Relaxed structures from a DFT study of Cd on In's site next to Si on In's site in InP (F-43m)

They can include metastable forms, forms that only their symmetry keeps from distorting, and reference structures, such as a clean host or a free molecule. Many lattices were held, and may come from another functional. Learned potentials proposed many of the starting structures, and made any amorphous part.

A supercell with the defect (1 Cd, 30 In, 32 P and 1 Si atoms), relaxed in r2SCAN:
64
Lattice="0 0 11.8134 0 11.8135 0 -11.8135 0 0" pbc="T T T"
In -0.029 0.037 0.029
In -2.928 2.922 0.031
In -5.909 5.905 0
In -2.991 8.9 0.025
In -5.873 11.787 0.032
P -10.326 1.477 1.473
P -7.349 4.407 1.488
P -1.478 4.436 1.481
P -10.359 7.408 1.488
P -4.427 7.378 1.478
P -7.392 10.342 1.482
P -4.277 1.328 1.627
P -1.599 10.472 1.601
In -0.03 2.918 2.923
In -5.853 8.916 2.93
In -8.849 0.027 2.967
In -5.895 2.905 2.996
In -8.853 5.91 2.959
In -2.955 5.912 2.959
In -0.026 8.895 2.983
Si -2.944 11.783 2.954
P -1.616 1.332 4.289
P -4.279 10.486 4.276
P -7.384 1.468 4.434
P -10.362 4.404 4.421
P -4.427 4.431 4.427
P -7.351 7.421 4.42
P -1.472 7.377 4.433
P -10.32 10.336 4.432
In -2.94 8.914 5.849
Cd -5.873 0.016 5.871
In -8.851 2.942 5.882
In -2.999 2.908 5.892
In -11.812 5.896 5.906
In -5.911 5.916 5.905
In -8.843 8.869 5.936
In -0.029 11.785 5.876
P -10.355 1.466 7.358
P -4.432 1.472 7.388
P -7.381 4.425 7.383
P -1.485 4.405 7.354
P -10.344 7.378 7.385
P -4.422 7.423 7.353
P -1.484 10.34 7.391
P -7.365 10.351 7.362
In -2.964 0.032 8.846
In -11.809 2.957 8.845
In -2.956 5.916 8.847
In -5.939 8.876 8.84
In -8.852 11.789 8.849
In -5.881 2.947 8.852
In -8.857 5.909 8.854
In -0.005 8.865 8.864
P -1.471 1.48 10.334
P -10.334 4.43 10.337
P -7.382 7.38 10.343
P -4.429 10.342 10.32
P -7.353 1.466 10.356
P -4.416 4.414 10.366
P -1.489 7.411 10.363
P -10.369 10.348 10.369
In -8.844 2.957 11.807
In -0.001 5.916 11.81
In -8.867 8.864 11.809

A supercell with the defect (1 Cd, 30 In, 32 P and 1 Si atoms), relaxed in HSE06:
64
Lattice="0 0 11.8134 0 11.8135 0 -11.8135 0 0" pbc="T T T"
In -0.029 0.037 0.029
In -2.925 2.923 0.032
In -5.909 5.902 -0.001
In -2.991 8.898 0.025
In -5.873 11.785 0.032
P -10.327 1.477 1.472
P -7.351 4.408 1.488
P -1.478 4.438 1.482
P -10.359 7.409 1.489
P -4.427 7.377 1.476
P -7.392 10.341 1.482
P -4.28 1.331 1.624
P -1.598 10.471 1.6
In -0.029 2.918 2.922
In -5.853 8.914 2.928
In -8.849 0.028 2.967
In -5.895 2.908 2.997
In -8.854 5.911 2.959
In -2.956 5.913 2.959
In -0.025 8.896 2.986
Si -2.944 11.786 2.951
P -1.615 1.334 4.289
P -4.276 10.482 4.273
P -7.386 1.471 4.431
P -10.363 4.405 4.42
P -4.427 4.432 4.427
P -7.352 7.421 4.42
P -1.471 7.377 4.432
P -10.32 10.337 4.432
In -2.937 8.913 5.849
Cd -5.872 0.016 5.872
In -8.852 2.943 5.881
In -2.999 2.909 5.893
In -11.812 5.897 5.906
In -5.911 5.917 5.905
In -8.843 8.869 5.937
In -0.029 11.784 5.876
P -10.355 1.466 7.357
P -4.428 1.475 7.391
P -7.38 4.424 7.383
P -1.485 4.407 7.354
P -10.344 7.378 7.385
P -4.422 7.423 7.352
P -7.367 10.348 7.365
P -1.484 10.341 7.392
In -2.964 0.032 8.848
In -11.809 2.956 8.844
In -2.957 5.915 8.848
In -5.939 8.873 8.841
In -8.852 11.788 8.85
In -5.881 2.945 8.854
In -8.857 5.908 8.854
In -0.005 8.864 8.864
P -1.47 1.481 10.334
P -10.335 4.43 10.336
P -7.383 7.379 10.344
P -4.429 10.341 10.321
P -7.353 1.465 10.356
P -4.415 4.413 10.367
P -1.49 7.41 10.363
P -10.37 10.348 10.369
In -8.844 2.957 11.806
In 0 5.917 11.81
In -8.867 8.864 11.809

A supercell with the defect (1 Cd, 30 In, 32 P and 1 Si atoms), relaxed in PBEsol:
64
Lattice="0 0 11.8134 0 11.8135 0 -11.8135 0 0" pbc="T T T"
In -0.03 0.037 0.03
In -2.928 2.921 0.032
In -5.91 5.904 -0.001
In -2.992 8.9 0.025
In -5.873 11.786 0.032
P -10.324 1.476 1.474
P -7.351 4.407 1.489
P -1.478 4.437 1.481
P -10.36 7.408 1.489
P -4.427 7.377 1.477
P -7.394 10.341 1.481
P -4.282 1.331 1.625
P -1.596 10.467 1.597
In -0.03 2.918 2.922
In -5.853 8.916 2.929
In -8.848 0.027 2.968
In -5.896 2.906 2.997
In -8.854 5.912 2.96
In -2.955 5.912 2.959
In -0.026 8.895 2.986
Si -2.945 11.784 2.956
P -1.613 1.339 4.294
P -4.292 10.488 4.286
P -7.377 1.461 4.44
P -10.36 4.403 4.421
P -4.428 4.432 4.428
P -7.352 7.422 4.42
P -1.472 7.377 4.434
P -10.318 10.336 4.433
In -2.941 8.913 5.849
Cd -5.87 0.019 5.87
In -8.849 2.941 5.881
In -3 2.91 5.894
In -11.811 5.897 5.905
In -5.911 5.917 5.905
In -8.841 8.87 5.937
In -0.029 11.786 5.876
P -10.352 1.465 7.358
P -4.438 1.468 7.382
P -7.38 4.423 7.383
P -1.484 4.406 7.355
P -10.343 7.379 7.385
P -4.424 7.422 7.353
P -1.486 10.341 7.392
P -7.356 10.358 7.353
In -2.966 0.034 8.846
In -11.807 2.956 8.845
In -2.956 5.916 8.847
In -5.942 8.876 8.838
In -8.85 11.786 8.848
In -5.88 2.946 8.853
In -8.857 5.908 8.853
In -0.006 8.865 8.864
P -1.471 1.48 10.333
P -10.334 4.43 10.337
P -7.382 7.38 10.341
P -4.431 10.342 10.318
P -7.353 1.465 10.354
P -4.415 4.413 10.366
P -1.49 7.411 10.363
P -10.368 10.348 10.367
In -8.843 2.956 11.806
In -0.001 5.916 11.808
In -8.868 8.862 11.809

A supercell with the defect (1 Cd, 30 In, 32 P and 1 Si atoms), relaxed in RPBE:
64
Lattice="0 0 11.8134 0 11.8135 0 -11.8135 0 0" pbc="T T T"
In -0.032 0.036 0.031
In -2.93 2.921 0.035
In -2.99 8.902 0.026
In -5.871 11.789 0.035
P -10.324 1.476 1.473
P -7.348 4.407 1.491
P -1.478 4.438 1.483
P -10.36 7.409 1.49
P -4.426 7.376 1.477
P -7.394 10.341 1.482
P -4.274 1.325 1.63
P -1.601 10.474 1.603
In -0.033 2.914 2.924
In -5.852 8.916 2.93
In -8.848 0.027 2.968
In -5.892 2.904 2.994
In -8.853 5.912 2.96
In -2.955 5.913 2.96
In -0.028 8.898 2.983
Si -2.944 11.784 2.953
P -1.619 1.331 4.286
P -4.28 10.49 4.273
P -7.38 1.465 4.437
P -10.362 4.402 4.419
P -4.426 4.431 4.428
P -7.351 7.423 4.419
P -1.471 7.377 4.434
P -10.318 10.336 4.433
In -2.942 8.916 5.847
Cd -5.869 0.012 5.867
In -8.851 2.942 5.881
In -2.997 2.906 5.892
In -11.811 5.896 5.905
In -5.911 5.917 5.905
In -8.843 8.868 5.938
In -0.032 11.788 5.873
P -10.354 1.465 7.357
P -4.436 1.469 7.385
P -7.381 4.424 7.383
P -1.485 4.404 7.354
P -10.345 7.378 7.386
P -4.421 7.424 7.352
P -1.486 10.341 7.392
P -7.36 10.355 7.357
In -2.965 0.034 8.847
In -11.807 2.957 8.845
In -2.955 5.916 8.846
In -5.94 8.875 8.839
In -8.851 11.787 8.85
In -5.881 2.947 8.853
In -8.857 5.909 8.854
In -0.006 8.865 8.864
P -1.471 1.482 10.334
P -10.334 4.431 10.338
P -7.381 7.38 10.343
P -4.43 10.342 10.319
P -7.352 1.465 10.356
P -4.414 4.413 10.366
P -1.491 7.411 10.365
P -10.37 10.349 10.369
In -8.843 2.958 11.807
In -5.909 5.904 11.812
In -0.001 5.917 11.81
In -8.868 8.863 11.808
